When an O atom (bonded to 1 In, 1 Ga and 1 Zn; to 2 In, 1 Ga and 1 Zn without the defect; 3.95 Å from the defect) at interstitial H (charge +1; as a hydroxyl; nearest metals In at 2.6 Å, In at 2.6 Å, Ga at 2.8 Å, Zn at 3.1 Å and In at 3.1 Å) in amorphous InGaZnO4 of low density (5.53 g/cm³) is calculated with DFT (r2SCAN) (remark: such values missed their lab check; a learned potential made the glass; includes a lasting rearrangement of the glass), the nuclear quadrupole coupling constant C_Q of ¹⁷O is 4.15 MHz and the η_Q is 0.83.